Formula & Symmetry & Method & K0 [GPa] \\
\hline
Ca₃Sn₂Cu₂As₄ & No. 164 & PET-OMAD-S (machine-learned potential) & 47 \\
MgIr₂In & No. 225 & PET-OMAD-S (machine-learned potential) & 175 \\